orthorhombic ordered Si$_{0.5}$Ge$_{0.5}$ in Pmmn, neutral antisite silicon on the germanium sublattice (Si$_{Ge}$), 32-atom supercell / r2SCAN0+SOC / calculated widest gap near the Fermi level: 1.447 eV / calculated gap between filled and empty levels: 1.447 eV [expt.: Si0.5Ge0.5 (alloy, amorphous): optical gap = 1.45 eV (film, hydrogenated a-Si,Ge:H, about 50 at.% Ge, glow discharge, Tauc plot)]
trigonal ordered Mg$_{0.25}$Cd$_{0.5}$Hg$_{0.25}$Te in P3m1, (11$\bar{2}$0) slab, 9.2 Å slab / GGA-PBEsol / calculated smallest direct gap: 1.524 eV
trigonal ordered Sr$_{0.5}$Ca$_{2.5}$Zn$_2$Ga in P3m1 / MACE-MPA-0 (machine-learned potential) / shear modulus (Hill average): 22.17 GPa / Young's modulus (Hill average): 53.25 GPa / highest zone-centre vibration of the computed cell: 165.4 cm⁻¹ / energy of mixing from Ca3Zn2Ga and Sr3Zn2Ga in the P-3m1 structure: 8.676 meV/atom / Poisson's ratio (Hill average): 0.201 / longitudinal speed of sound in a polycrystal: 4.007 km/s
triclinic Pb$_7$S$_5$Se$_2$ in P$\bar{1}$, (1 0 0) slab, 8.2 Å slab / SG4 / ionization potential: 4.59 eV
YCoNi3Sn6 in Cm / MACE-MPA-0 (machine-learned potential) / shear modulus (Hill average): 36.30 GPa / Young's modulus (Hill average): 95.60 GPa / highest zone-centre vibration of the computed cell: 228.0 cm⁻¹ / energy of mixing from YCo4Sn6 and YNi4Sn6 in the I-42m structure: -4.290 meV/atom / Poisson's ratio (Hill average): 0.317 / longitudinal speed of sound in a polycrystal: 4.117 km/s
monoclinic Na$_2$ScSbSe$_4$ in P2/m / r²SCAN / bulk modulus: 44 GPa
rhombohedral VMoF$_6$ in R$\bar{3}$ / r2SCAN+rVV10 (remark: doubtful: it includes the strain energy of another functional's geometry) / formation energy: -2.95 eV per atom
tetragonal Ga$_6$Sn in P4/nbm, (1 0 1) slab, 9.4 Å slab / r²SCAN (remark: doubtful) / density of states within about 0.2 eV of the Fermi level: 0.407 states/eV per atom